DFT results

Within r2SCAN+rVV10, MeOH adsorbed on fluorinated bixbyite Y2O3(111), with 9.3 F per nm² (undissociated, 0.52 molecules/nm²) (remark: one of several forms of this termination) is found to have a net Bader charge on the adsorbate of 0.04 e and a vacuum level shift on adsorption of -0.42 eV.